Formula; System; Functional; Core-level Si 2p3/2 binding energy (from the vacuum level of the adsorbate-free surface, calibrated to one measured line) [eV]; Core-level Si 2p3/2 binding-energy shift (relative to the substrate's own line) [eV]
p(2×2) asymmetric-dimer reconstruction of clean Si(100); "surface Si atom (bonded to 3 Si, and to N of the adsorbate; 0.4 Å below the adsorbate-free surface's top heavy atom) beside intact adsorbed HNEtMe, adsorption density 0.85 nm⁻²"; HSE06 ΔSCF on r2SCAN+rVV10 geometries; 105.01; 0.72